Relaxed structures from a DFT study of an ordered monolayer of the phosphonic acid C6H2F5O3P (R-PO(OH)2 → RPO3H* + ½ H2, R = pentafluorophenyl) on bare Ir(111)

They can include metastable forms, forms that only their symmetry keeps from distorting, and reference structures, such as a clean host or a free molecule. Many lattices were held, and may come from another functional. Learned potentials proposed many of the starting structures, and made any amorphous part.

A slab (12 C, 10 F, 2 H, 32 Ir, 6 O and 2 P atoms), relaxed in rev-vdW-DF2 with the first 16 atoms held:
64
Lattice="-10.8437 0 0 0 -4.6954 0 0 0 36" pbc="T T F"
Ir -8.133 -3.13 1
Ir -5.422 -3.13 1
Ir -2.711 -3.13 1
Ir 0 -3.13 1
Ir -9.488 -0.783 1
Ir -6.777 -0.783 1
Ir -4.066 -0.783 1
Ir -1.355 -0.783 1
Ir -9.488 -3.913 3.213
Ir -6.777 -3.913 3.213
Ir -4.066 -3.913 3.213
Ir -1.355 -3.913 3.213
Ir -8.133 -1.565 3.213
Ir -5.422 -1.565 3.213
Ir -2.711 -1.565 3.213
Ir 0 -1.565 3.213
Ir -5.427 -4.692 5.435
Ir -0.009 -4.689 5.45
Ir -4.073 -2.351 5.415
Ir -9.489 -2.346 5.422
Ir -6.767 -2.34 5.449
Ir -1.35 -2.345 5.434
Ir -8.132 0 5.423
Ir -2.704 -0.003 5.415
Ir -10.84 -3.127 7.64
Ir -8.14 -3.127 7.59
Ir -5.391 -3.131 7.649
Ir -2.726 -3.138 7.58
Ir -9.478 -0.779 7.598
Ir -6.78 -0.779 7.647
Ir -4.051 -0.79 7.58
Ir -1.389 -0.784 7.65
O -5.28 -3.288 9.811
O -10.757 -3.027 9.847
O -1.474 -0.945 9.826
O -6.841 -0.672 9.861
H -10.012 -4.425 10.198
O -9.781 -0.723 10.186
O -7.796 -3.066 10.292
H -7.559 -2.076 10.256
P -6.494 -3.978 10.413
P -0.241 -1.63 10.389
F -4.488 -1.1 11.669
F -2.153 -3.445 11.787
C -6.192 -4.205 12.183
C -0.44 -1.829 12.175
C -1.36 -2.776 12.649
C -5.232 -0.45 12.586
F -9.632 -0.192 12.792
F -7.805 -2.581 12.922
C -10.517 -1.16 13.138
C -6.895 -3.548 13.199
C -5.023 -0.76 13.926
C -1.478 -3.078 14.002
F -4.112 -1.693 14.28
F -2.356 -4.014 14.422
C -6.695 -3.836 14.547
C -10.624 -1.44 14.497
C -0.684 -2.408 14.933
C -5.758 -0.105 14.913
F -9.867 -0.769 15.388
F -7.391 -3.174 15.494
F -0.803 -2.683 16.239
F -5.551 -0.393 16.206

A slab (12 C, 10 F, 2 H, 32 Ir, 6 O and 2 P atoms), relaxed in rev-vdW-DF2 with the first 16 atoms held:
64
Lattice="-6.7773 -2.3477 0 1.3555 -7.0432 0 0 0 36" pbc="T T F"
Ir -5.422 -7.826 1
Ir -2.711 -7.826 1
Ir -4.066 -5.478 1
Ir -1.355 -5.478 1
Ir -5.422 -3.13 1
Ir -2.711 -3.13 1
Ir 0 -3.13 1
Ir -1.355 -0.783 1
Ir -4.066 -8.608 3.213
Ir -5.422 -6.261 3.213
Ir -2.711 -6.261 3.213
Ir 0 -6.261 3.213
Ir -4.066 -3.913 3.213
Ir -1.355 -3.913 3.213
Ir -2.711 -1.565 3.213
Ir 0 -1.565 3.213
Ir -4.062 -7.03 5.446
Ir -1.365 -7.041 5.43
Ir 1.343 -7.041 5.412
Ir -5.431 -4.693 5.427
Ir -2.721 -4.693 5.413
Ir -0.008 -4.686 5.416
Ir -4.073 -2.337 5.413
Ir -1.351 -2.336 5.447
Ir -5.422 -7.837 7.583
Ir -4.056 -5.471 7.647
Ir -1.351 -5.466 7.604
Ir -5.419 -3.117 7.597
Ir -2.713 -3.139 7.582
Ir -2.723 -7.85 7.653
Ir -0.009 -3.152 7.652
Ir -1.345 -0.778 7.651
O -2.63 -7.992 9.809
O 0.114 -3.315 9.793
O -4.092 -5.302 9.867
O -1.403 -0.633 9.882
O -1.559 -5.695 10.245
H -2.534 -5.4 10.241
O -5.651 -3.367 10.327
H -6.631 -3.093 10.284
P -1.43 -7.272 10.41
P -5.479 -4.94 10.418
F -5.647 -7.69 11.616
F -1.923 -2.759 11.807
C -1.447 -7.617 12.189
C -5.464 -5.374 12.176
C -5.565 -6.721 12.553
C -2.338 -1.805 12.669
F -2.425 -5.51 12.779
F -5.152 -3.122 12.95
C -1.923 -6.713 13.146
C -5.327 -4.439 13.209
C -5.569 -7.115 13.888
C -2.296 -2.103 14.029
F 1.091 -6.071 14.224
C -1.909 -6.995 14.51
F -1.829 -3.293 14.46
C -5.324 -4.811 14.552
C -5.455 -6.155 14.894
C -2.762 -1.172 14.956
F -2.363 -6.089 15.4
F -5.175 -3.881 15.515
F -5.461 -6.531 16.181
F -2.732 -1.452 16.266

A slab (12 C, 10 F, 2 H, 32 Ir, 6 O and 2 P atoms), relaxed in rev-vdW-DF2 with the first 16 atoms held:
64
Lattice="-8.1328 4.6954 0 -2.7109 -4.6954 0 0 0 36" pbc="T T F"
Ir -2.711 -3.13 1
Ir -6.777 -0.783 1
Ir -4.066 -0.783 1
Ir -1.355 -0.783 1
Ir -8.133 1.565 1
Ir -5.422 1.565 1
Ir -2.711 1.565 1
Ir -6.777 3.913 1
Ir -5.422 -1.565 3.213
Ir -2.711 -1.565 3.213
Ir -9.488 0.783 3.213
Ir -6.777 0.783 3.213
Ir -4.066 0.783 3.213
Ir -1.355 0.782 3.213
Ir -8.133 3.13 3.213
Ir -5.422 3.13 3.213
Ir -4.065 -2.352 5.43
Ir -6.761 -2.341 5.444
Ir -10.826 0.003 5.448
Ir -8.132 -0.004 5.434
Ir -5.421 -0.002 5.418
Ir -2.708 0.005 5.42
Ir -9.489 2.343 5.422
Ir -6.778 2.351 5.426
Ir -2.705 -3.127 7.645
Ir -6.763 -0.777 7.638
Ir -4.058 -0.767 7.598
Ir -1.356 -0.79 7.58
Ir -2.722 1.545 7.644
Ir -8.129 1.582 7.61
Ir -5.419 1.559 7.577
Ir -6.788 3.891 7.659
O -2.636 1.425 9.786
O -6.645 3.761 9.84
O -2.76 -2.999 9.899
O -6.777 -0.58 9.854
O -8.326 1.396 10.129
O -4.244 -0.992 10.236
H -5.213 -0.681 10.229
H -9.308 1.669 10.177
P -4.143 -2.571 10.401
P -8.158 -0.173 10.382
F -1.38 -0.568 11.68
F -5.264 1.929 11.836
C -4.24 -2.936 12.172
C -8.089 -0.408 12.177
C -1.505 0.421 12.59
F -8.117 1.926 12.729
C -5.281 2.983 12.682
F -4.469 -0.653 12.865
C -8.078 0.632 13.115
C -4.415 -1.97 13.168
C -1.638 0.065 13.929
C -5.19 2.725 14.046
F -1.659 -1.23 14.307
C -4.54 -2.303 14.515
C -8 0.396 14.486
F -5.09 1.46 14.508
C -4.508 -3.64 14.898
C -7.91 -0.912 14.955
F -4.693 -1.337 15.444
F -7.981 1.424 15.357
F -1.934 0.717 16.188
F -7.82 -1.156 16.269

A slab (12 C, 10 F, 2 H, 32 Ir, 6 O and 2 P atoms), relaxed in rev-vdW-DF2 with the first 16 atoms held:
64
Lattice="-10.8437 0 0 0 -4.6954 0 0 0 36" pbc="T T F"
Ir -8.133 -3.13 1
Ir -5.422 -3.13 1
Ir -2.711 -3.13 1
Ir 0 -3.13 1
Ir -9.488 -0.783 1
Ir -6.777 -0.783 1
Ir -4.066 -0.783 1
Ir -1.355 -0.783 1
Ir -9.488 -3.913 3.213
Ir -6.777 -3.913 3.213
Ir -4.066 -3.913 3.213
Ir -1.355 -3.913 3.213
Ir -8.133 -1.565 3.213
Ir -5.422 -1.565 3.213
Ir -2.711 -1.565 3.213
Ir 0 -1.565 3.213
Ir -9.49 -2.347 5.417
Ir -6.77 -2.343 5.431
Ir -4.068 -2.347 5.417
Ir -1.348 -2.342 5.431
Ir -8.128 -0.003 5.424
Ir -2.706 -0.003 5.424
Ir -5.428 -4.691 5.451
Ir -0.007 -4.691 5.451
Ir -10.829 -3.128 7.639
Ir -8.135 -3.139 7.575
Ir -5.407 -3.129 7.639
Ir -2.712 -3.138 7.575
Ir -9.468 -0.781 7.605
Ir -6.797 -0.786 7.649
Ir -4.046 -0.781 7.606
Ir -1.375 -0.784 7.651
O -6.848 -0.941 9.804
O -1.429 -0.929 9.811
O -10.716 -3.018 9.883
O -5.284 -3.022 9.876
H -9.972 -4.416 10.197
H -4.546 -4.418 10.195
O -9.74 -0.712 10.174
O -4.314 -0.714 10.165
P -5.614 -1.615 10.384
P -0.198 -1.61 10.389
F -7.718 -3.207 11.765
F -2.544 -2.837 11.773
C -5.889 -1.732 12.17
C -0.469 -1.732 12.177
C -6.937 -2.536 12.639
C -1.642 -2.341 12.646
F -9.26 -0.663 12.792
F -4.114 -0.244 12.781
C -10.425 -1.249 13.145
C -5.152 -1.037 13.134
C -7.227 -2.651 13.995
C -1.92 -2.454 14.006
F -8.259 -3.409 14.422
F -3.063 -3.025 14.437
C -10.68 -1.355 14.512
C -5.43 -1.129 14.496
C -1.013 -1.96 14.944
C -6.471 -1.945 14.93
F -9.792 -0.893 15.413
F -4.685 -0.455 15.394
F -6.75 -2.05 16.237
F -1.277 -2.073 16.254

A slab (12 C, 10 F, 2 H, 32 Ir, 6 O and 2 P atoms), relaxed in rev-vdW-DF2 with the first 16 atoms held:
64
Lattice="-10.8437 0 0 0 -4.6954 0 0 0 36" pbc="T T F"
Ir -8.133 -3.13 1
Ir -5.422 -3.13 1
Ir -2.711 -3.13 1
Ir 0 -3.13 1
Ir -9.488 -0.783 1
Ir -6.777 -0.783 1
Ir -4.066 -0.783 1
Ir -1.355 -0.783 1
Ir -9.488 -3.913 3.213
Ir -6.777 -3.913 3.213
Ir -4.066 -3.913 3.213
Ir -1.355 -3.913 3.213
Ir -8.133 -1.565 3.213
Ir -5.422 -1.565 3.213
Ir -2.711 -1.565 3.213
Ir 0 -1.565 3.213
Ir -8.122 -4.688 5.449
Ir -2.706 -4.693 5.433
Ir -0.001 -4.694 5.422
Ir -4.059 -2.351 5.415
Ir -9.487 -2.348 5.424
Ir -6.782 -2.345 5.434
Ir -5.428 -0.003 5.414
Ir -1.365 -2.342 5.45
Ir -10.833 -3.127 7.599
Ir -8.137 -3.127 7.648
Ir -5.407 -3.138 7.58
Ir -9.495 -0.78 7.589
Ir -6.746 -0.783 7.648
Ir -4.081 -0.791 7.58
Ir -1.352 -0.78 7.639
Ir -2.746 -3.132 7.652
O -2.833 -3.297 9.831
O -6.631 -0.945 9.806
O -1.27 -0.682 9.845
O -8.195 -3.021 9.863
O -0.294 -3.072 10.177
H -0.524 -2.079 10.193
H -8.906 -4.425 10.263
O -9.144 -0.719 10.307
P -1.597 -3.98 10.388
P -7.843 -1.634 10.415
F -5.844 -3.471 11.657
F -3.496 -1.101 11.809
C -1.778 -4.182 12.177
C -7.523 -1.859 12.182
C -6.562 -2.8 12.579
C -2.691 -0.435 12.662
F -0.12 -2.545 12.776
F -9.112 -0.215 12.933
C -0.998 -3.515 13.13
C -8.201 -1.183 13.203
C -6.325 -3.092 13.918
C -2.789 -0.74 14.015
F -5.413 -4.026 14.267
F -3.663 -1.676 14.446
C -1.086 -3.799 14.491
C -7.974 -1.452 14.551
C -7.034 -2.417 14.912
C -1.98 -0.075 14.937
F -0.318 -3.128 15.373
F -8.643 -0.769 15.501
F -6.799 -2.685 16.204
F -2.077 -0.357 16.243

A slab (12 C, 10 F, 2 H, 40 Ir, 6 O and 2 P atoms), relaxed in rev-vdW-DF2 with the first 20 atoms held:
72
Lattice="-13.5546 0 0 0 -4.6954 0 0 0 36" pbc="T T F"
Ir -10.844 -3.13 1
Ir -8.133 -3.13 1
Ir -5.422 -3.13 1
Ir -2.711 -3.13 1
Ir 0 -3.13 1
Ir -12.199 -0.783 1
Ir -9.488 -0.783 1
Ir -6.777 -0.783 1
Ir -4.066 -0.783 1
Ir -1.355 -0.783 1
Ir -12.199 -3.913 3.213
Ir -9.488 -3.913 3.213
Ir -6.777 -3.913 3.213
Ir -4.066 -3.913 3.213
Ir -1.355 -3.913 3.213
Ir -10.844 -1.565 3.213
Ir -8.133 -1.565 3.213
Ir -5.422 -1.565 3.213
Ir -2.711 -1.565 3.213
Ir 0 -1.565 3.213
Ir -2.709 -4.695 5.398
Ir -6.779 -2.35 5.436
Ir -4.072 -2.353 5.412
Ir -1.351 -2.349 5.397
Ir -13.545 -0.002 5.419
Ir -10.846 -0.004 5.436
Ir -5.427 -0.003 5.424
Ir -9.489 -2.358 5.456
Ir -12.188 -2.344 5.457
Ir -8.125 0 5.467
Ir -5.36 -3.131 7.614
Ir -2.7 -3.137 7.606
Ir -0.05 -3.128 7.59
Ir -12.258 -0.788 7.647
Ir -9.487 -0.78 7.607
Ir -6.747 -0.774 7.644
Ir -4.029 -0.788 7.592
Ir -1.38 -0.789 7.599
Ir -10.862 -3.125 7.665
Ir -8.137 -3.133 7.669
O -12.405 -0.641 9.772
O -10.877 -3.24 9.874
O -8.076 -2.982 9.851
O -6.545 -0.881 9.861
H -5.766 -4.182 10.141
O -5.53 -3.192 10.071
H -10.115 -1.828 10.272
O -9.899 -0.836 10.308
P -11.21 -4.637 10.41
P -6.832 -2.291 10.379
F -13.225 -2.783 11.617
C -11.636 -4.475 12.162
C -6.907 -2.204 12.186
F -5.229 -0.495 12.259
F -8.519 -3.963 12.356
C -12.618 -3.551 12.545
C -7.74 -3.031 12.947
F -10.177 -1.533 12.909
C -6.1 -1.308 12.902
C -11.082 -0.56 13.181
C -12.995 -3.378 13.873
F -0.378 -2.466 14.207
C -7.808 -2.946 14.334
C -6.152 -1.201 14.288
C -11.437 -0.403 14.518
C -12.394 -4.149 14.869
F -5.373 -0.31 14.935
F -8.631 -3.763 15.025
C -7.017 -2.022 15.012
F -10.872 -1.18 15.465
F -12.748 -3.989 16.152
F -7.076 -1.928 16.346

A slab (12 C, 10 F, 2 H, 40 Ir, 6 O and 2 P atoms), relaxed in rev-vdW-DF2 with the first 20 atoms held:
72
Lattice="-13.5546 0 0 0 -4.6954 0 0 0 36" pbc="T T F"
Ir -10.844 -3.13 1
Ir -8.133 -3.13 1
Ir -5.422 -3.13 1
Ir -2.711 -3.13 1
Ir 0 -3.13 1
Ir -12.199 -0.783 1
Ir -9.488 -0.783 1
Ir -6.777 -0.783 1
Ir -4.066 -0.783 1
Ir -1.355 -0.783 1
Ir -12.199 -3.913 3.213
Ir -9.488 -3.913 3.213
Ir -6.777 -3.913 3.213
Ir -4.066 -3.913 3.213
Ir -1.355 -3.913 3.213
Ir -10.844 -1.565 3.213
Ir -8.133 -1.565 3.213
Ir -5.422 -1.565 3.213
Ir -2.711 -1.565 3.213
Ir 0 -1.565 3.213
Ir -9.49 -2.355 5.405
Ir -4.077 -2.353 5.421
Ir -1.345 -2.355 5.425
Ir -6.77 -2.349 5.437
Ir -13.549 -0.002 5.443
Ir -10.854 -0.006 5.42
Ir -8.122 -0.007 5.424
Ir -2.712 -0.006 5.402
Ir -5.434 -4.691 5.464
Ir -12.211 -2.346 5.458
Ir -10.81 -3.127 7.6
Ir -8.162 -3.135 7.599
Ir -2.707 -3.141 7.594
Ir -9.484 -0.793 7.591
Ir -4.032 -0.779 7.597
Ir -1.385 -0.793 7.596
Ir -5.394 -3.13 7.663
Ir -0.023 -3.134 7.663
Ir -12.178 -0.782 7.67
Ir -6.791 -0.777 7.673
O -0.143 -3.329 9.79
O -5.271 -2.932 9.785
O -6.874 -0.89 9.884
O -12.097 -0.679 9.878
H -7.483 -4.167 10.394
H -11.479 -2.095 10.377
P -12.512 -4.012 10.464
O -7.72 -3.187 10.523
O -11.239 -3.075 10.495
P -6.451 -2.249 10.47
F -4.288 -0.409 11.328
F -1.105 -1.16 11.365
C -13.002 -4.341 12.174
C -5.927 -1.924 12.171
C -4.904 -0.986 12.379
C -0.459 -0.592 12.403
F -7.426 -3.48 13.222
F -11.479 -2.788 13.195
C -12.421 -3.752 13.305
C -6.474 -2.524 13.313
C -0.827 -0.987 13.684
C -4.491 -0.61 13.652
F -3.534 -4.364 13.813
F -1.774 -1.934 13.866
C -12.797 -4.112 14.599
C -6.051 -2.185 14.598
C -5.064 -1.216 14.769
C -0.217 -0.396 14.789
F -12.233 -3.51 15.664
F -6.582 -2.799 15.674
F -4.654 -0.877 16
F -0.58 -0.757 16.029

A slab (12 C, 10 F, 2 H, 40 Ir, 6 O and 2 P atoms), relaxed in rev-vdW-DF2 with the first 20 atoms held:
72
Lattice="-8.1328 -4.6954 0 1.3555 -7.0432 0 0 0 36" pbc="T T F"
Ir -6.777 -10.174 1
Ir -5.422 -7.826 1
Ir -2.711 -7.826 1
Ir -6.777 -5.478 1
Ir -4.066 -5.478 1
Ir -1.355 -5.478 1
Ir -5.422 -3.13 1
Ir -2.711 -3.13 1
Ir 0 -3.13 1
Ir -1.355 -0.783 1
Ir -6.777 -8.608 3.213
Ir -4.066 -8.608 3.213
Ir -5.422 -6.261 3.213
Ir -2.711 -6.261 3.213
Ir 0 -6.261 3.213
Ir -6.777 -3.913 3.213
Ir -4.066 -3.913 3.213
Ir -1.355 -3.913 3.213
Ir -2.711 -1.565 3.213
Ir 0 -1.565 3.213
Ir -5.424 -9.378 5.424
Ir -2.711 -9.383 5.423
Ir -6.778 -7.05 5.438
Ir -1.363 -7.047 5.435
Ir 1.347 -7.045 5.405
Ir -5.419 -4.7 5.39
Ir -2.7 -4.707 5.424
Ir -1.354 -2.352 5.431
Ir -4.066 -7.059 5.46
Ir -0.01 -4.691 5.456
Ir -6.757 -10.196 7.595
Ir -4.087 -5.452 7.605
Ir -6.761 -5.447 7.589
Ir -5.424 -3.155 7.604
Ir -2.733 -3.152 7.595
Ir -1.325 -0.776 7.606
Ir -2.726 -7.853 7.652
Ir -5.427 -7.833 7.678
Ir -1.366 -5.467 7.675
Ir -0.015 -3.123 7.656
O -2.624 -7.928 9.795
O -5.547 -7.784 9.815
O -0.019 -2.859 9.84
O -1.284 -5.689 9.927
O -0.021 -7.794 10.037
H -1.012 -1.703 10.169
P -1.45 -7.153 10.366
P -6.859 -8.066 10.531
H 0.159 -5.21 10.506
O -7.057 -9.596 10.829
F -6.109 -5.214 10.912
C -6.746 -7.184 12.107
C -6.386 -5.825 12.082
F -3.008 -5.195 12.095
C -1.649 -7.165 12.16
F -1.774 -2.155 12.408
C -2.41 -6.176 12.801
C -1.114 -8.175 12.965
C -6.319 -5.053 13.239
F -5.963 -3.755 13.183
C -7.056 -7.735 13.357
F 0.669 -4.324 13.482
C -2.595 -6.175 14.182
C -1.278 -8.192 14.347
C -6.989 -6.983 14.529
C -6.622 -5.639 14.468
F -3.333 -5.212 14.77
C -2.021 -7.182 14.959
F -2.09 -2.133 15.088
F -6.562 -4.908 15.593
F -7.292 -7.542 15.716
F -2.194 -7.187 16.287

A slab (12 C, 10 F, 2 H, 40 Ir, 6 O and 2 P atoms), relaxed in rev-vdW-DF2 with the first 20 atoms held:
72
Lattice="1.3555 11.7386 0 -5.4218 0 0 0 0 36" pbc="T T F"
Ir -2.711 1.565 1
Ir 0 1.565 1
Ir -4.066 3.913 1
Ir -1.355 3.913 1
Ir -2.711 6.261 1
Ir 0 6.261 1
Ir -4.066 8.608 1
Ir -1.355 8.608 1
Ir -2.711 10.956 1
Ir 0 10.956 1
Ir -4.066 0.782 3.213
Ir -1.355 0.782 3.213
Ir -2.711 3.13 3.213
Ir 0 3.13 3.213
Ir -4.066 5.478 3.213
Ir -1.355 5.478 3.213
Ir -2.711 7.826 3.213
Ir 0 7.826 3.213
Ir -4.066 10.173 3.213
Ir -1.355 10.173 3.213
Ir -0.004 0.001 5.433
Ir -4.071 2.342 5.432
Ir -2.707 4.684 5.433
Ir -0.002 4.693 5.437
Ir -4.074 7.032 5.417
Ir -1.345 7.034 5.418
Ir -2.712 9.391 5.406
Ir 0 9.4 5.433
Ir -1.351 11.732 5.432
Ir -1.344 2.351 5.457
Ir -2.713 1.564 7.596
Ir -4.051 3.906 7.61
Ir -2.714 6.288 7.591
Ir -4.056 8.603 7.597
Ir -1.365 8.604 7.598
Ir -2.698 10.926 7.605
Ir 0.008 1.566 7.659
Ir -1.374 3.915 7.663
Ir 0.009 6.303 7.655
Ir -0.014 10.93 7.665
O 0.098 1.459 9.811
O 0.026 6.313 9.846
O -1.347 4.085 9.861
O 0.032 11.016 9.952
O -4.258 4.006 10.135
O -2.882 10.859 10.116
H -3.359 4.397 10.29
H -1.958 11.178 10.303
P -0.093 0.067 10.394
P -0.157 4.898 10.375
F -2.401 6.275 11.734
F -2.154 1.589 11.871
C -0.155 0.325 12.187
C -0.41 5.027 12.162
C -1.525 5.742 12.62
C -1.189 1.121 12.699
F -2.223 10.838 12.716
F -3.904 3.755 12.799
C 0.414 4.462 13.139
C -3.274 11.6 13.106
C -1.275 1.45 14.047
C -1.798 5.909 13.973
F -2.887 6.599 14.372
C -4.697 0.171 14.463
F -2.281 2.22 14.511
C 0.157 4.605 14.501
C -0.313 0.971 14.937
C -0.952 5.334 14.922
F -2.404 11.45 15.314
F -4.438 4.049 15.41
F -0.391 1.281 16.239
F -1.208 5.477 16.229

A slab (12 C, 10 F, 2 H, 40 Ir, 6 O and 2 P atoms), relaxed in rev-vdW-DF2 with the first 20 atoms held:
72
Lattice="-13.5546 0 0 0 -4.6954 0 0 0 36" pbc="T T F"
Ir -10.844 -3.13 1
Ir -8.133 -3.13 1
Ir -5.422 -3.13 1
Ir -2.711 -3.13 1
Ir 0 -3.13 1
Ir -12.199 -0.783 1
Ir -9.488 -0.783 1
Ir -6.777 -0.783 1
Ir -4.066 -0.783 1
Ir -1.355 -0.783 1
Ir -12.199 -3.913 3.213
Ir -9.488 -3.913 3.213
Ir -6.777 -3.913 3.213
Ir -4.066 -3.913 3.213
Ir -1.355 -3.913 3.213
Ir -10.844 -1.565 3.213
Ir -8.133 -1.565 3.213
Ir -5.422 -1.565 3.213
Ir -2.711 -1.565 3.213
Ir 0 -1.565 3.213
Ir -12.192 -2.351 5.423
Ir -9.497 -2.351 5.438
Ir -6.771 -2.357 5.423
Ir -1.359 -2.349 5.401
Ir -13.55 -0.003 5.407
Ir -8.138 -0.013 5.426
Ir -5.416 -0.004 5.436
Ir -2.722 -0.004 5.421
Ir -10.834 -4.693 5.457
Ir -4.079 -2.345 5.462
Ir -8.123 -3.141 7.582
Ir -2.673 -3.127 7.597
Ir -0.021 -3.139 7.601
Ir -12.241 -0.779 7.606
Ir -6.798 -0.791 7.602
Ir -1.341 -0.791 7.602
Ir -10.875 -3.129 7.667
Ir -5.426 -3.127 7.662
Ir -9.477 -0.783 7.657
Ir -4.024 -0.786 7.658
O -9.386 -0.948 9.781
O -3.941 -0.613 9.789
O -5.527 -3.252 9.885
O -10.956 -3.014 9.902
H -11.637 -4.426 10.339
H -6.217 -1.85 10.277
O -6.454 -0.86 10.301
P -5.16 -4.643 10.419
P -10.579 -1.629 10.445
O -11.874 -0.716 10.401
F -8.5 -3.469 11.547
F -3.167 -2.794 11.64
C -4.763 -4.48 12.175
C -10.112 -1.827 12.183
C -9.109 -2.748 12.514
C -3.776 -3.564 12.564
F -6.261 -1.511 12.91
F -11.586 -0.126 13.022
C -10.652 -1.08 13.238
C -5.331 -0.565 13.188
C -8.696 -2.953 13.825
C -3.396 -3.405 13.893
F -7.738 -3.863 14.11
F -2.454 -2.502 14.235
C -4.967 -0.426 14.524
C -10.237 -1.255 14.558
C -3.999 -4.185 14.881
C -9.259 -2.203 14.855
F -5.543 -1.198 15.469
F -10.758 -0.496 15.542
F -8.844 -2.378 16.117
F -3.641 -4.039 16.165

A slab (6 C, 5 F, 1 H, 24 Ir, 3 O and 1 P atoms), relaxed in rev-vdW-DF2 with the first 12 atoms held:
40
Lattice="-8.1328 0 0 0 -4.6954 0 0 0 36" pbc="T T F"
Ir -5.422 -3.13 1
Ir -2.711 -3.13 1
Ir 0 -3.13 1
Ir -6.777 -0.783 1
Ir -4.066 -0.783 1
Ir -1.355 -0.783 1
Ir -6.777 -3.913 3.213
Ir -4.066 -3.913 3.213
Ir -1.355 -3.913 3.213
Ir -5.422 -1.565 3.213
Ir -2.711 -1.565 3.213
Ir 0 -1.565 3.213
Ir -4.071 -2.353 5.401
Ir -1.346 -2.359 5.431
Ir -8.127 -0.006 5.442
Ir -5.436 -0.009 5.426
Ir -2.707 -0.008 5.41
Ir -6.794 -2.349 5.468
Ir -5.383 -3.125 7.598
Ir -2.734 -3.137 7.602
Ir -4.05 -0.788 7.605
Ir -1.397 -0.783 7.605
Ir -0.018 -3.122 7.666
Ir -6.747 -0.782 7.658
O -6.661 -0.612 9.789
O -0.112 -3.25 9.883
H -0.781 -1.84 10.328
P -7.862 -4.63 10.442
O -1.02 -0.854 10.39
F -5.804 -2.783 11.527
C -7.428 -4.4 12.183
C -6.43 -3.468 12.505
F -0.805 -1.365 13.043
C -8.009 -0.402 13.249
C -6.058 -3.204 13.819
F -5.114 -2.281 14.094
C -7.644 -0.162 14.572
C -6.673 -3.9 14.86
F -0.076 -0.867 15.573
F -6.321 -3.658 16.13

A slab (6 C, 5 F, 1 H, 24 Ir, 3 O and 1 P atoms), relaxed in rev-vdW-DF2 with the first 12 atoms held:
40
Lattice="-8.1328 0 0 0 -4.6954 0 0 0 36" pbc="T T F"
Ir -5.422 -3.13 1
Ir -2.711 -3.13 1
Ir 0 -3.13 1
Ir -6.777 -0.783 1
Ir -4.066 -0.783 1
Ir -1.355 -0.783 1
Ir -6.777 -3.913 3.213
Ir -4.066 -3.913 3.213
Ir -1.355 -3.913 3.213
Ir -5.422 -1.565 3.213
Ir -2.711 -1.565 3.213
Ir 0 -1.565 3.213
Ir -6.767 -2.359 5.433
Ir -1.359 -2.352 5.401
Ir -8.129 -0.008 5.411
Ir -5.415 -0.006 5.443
Ir -2.724 -0.01 5.426
Ir -4.081 -2.349 5.466
Ir -2.67 -3.124 7.596
Ir -0.022 -3.135 7.604
Ir -6.818 -0.782 7.609
Ir -1.339 -0.788 7.605
Ir -5.438 -3.12 7.665
Ir -4.035 -0.781 7.656
O -3.956 -0.621 9.785
O -5.505 -3.233 9.89
H -6.23 -1.81 10.321
O -6.461 -0.824 10.347
P -5.146 -4.621 10.433
F -3.035 -1.452 12.14
C -4.742 -4.455 12.192
F -6.455 -2.816 12.503
C -3.73 -0.511 12.811
C -5.436 -3.552 13.008
C -3.411 -0.345 14.158
C -5.122 -3.358 14.349
F -2.451 -1.103 14.725
C -4.099 -4.107 14.929
F -5.793 -2.452 15.088
F -3.792 -3.94 16.222

A slab (6 C, 5 F, 1 H, 24 Ir, 3 O and 1 P atoms), relaxed in rev-vdW-DF2 with the first 12 atoms held:
40
Lattice="-1.3555 7.0432 0 -5.4218 0 0 0 0 36" pbc="T T F"
Ir -5.422 1.565 1
Ir -2.711 1.565 1
Ir -4.066 3.913 1
Ir -1.355 3.913 1
Ir -5.422 6.261 1
Ir -2.711 6.261 1
Ir -4.066 0.782 3.213
Ir -1.355 0.782 3.213
Ir -5.422 3.13 3.213
Ir -2.711 3.13 3.213
Ir -4.066 5.478 3.213
Ir -1.355 5.478 3.213
Ir -5.423 0.01 5.439
Ir -4.074 2.344 5.43
Ir -1.353 2.35 5.444
Ir -5.434 4.689 5.432
Ir -2.705 4.689 5.425
Ir -4.065 7.041 5.405
Ir -2.724 1.539 7.591
Ir -4.052 3.927 7.593
Ir -5.4 6.264 7.604
Ir -2.728 6.258 7.604
Ir -5.407 1.556 7.665
Ir -1.359 3.926 7.663
O -5.399 1.62 9.816
O -1.418 3.828 9.798
P -0.609 2.782 10.564
F -3.114 6.894 10.908
O -4.87 3.509 11.382
H -4.999 4.475 11.501
C -2.208 0.768 11.79
C -1.724 2.084 11.815
F -5.005 6.108 12.637
C -3.185 0.34 12.685
C -2.26 2.931 12.793
F -1.88 4.231 12.836
C -3.695 1.209 13.644
C -3.219 2.517 13.708
F -4.657 0.796 14.488
F -3.741 3.381 14.6
